Computed values

SrCaZnAs2 (space group Cmc21) / PBEsol (remark: doubtful) / mean electronic dielectric constant ε_∞ 11.00 / static refractive index n(0) averaged over directions 3.317
Ca3Ir2Au (space group P4/mmm) / r2SCAN (remark: doubtful) / mean density of states in a window of roughly ±0.2 eV centred on E_F 0.279 states/eV per atom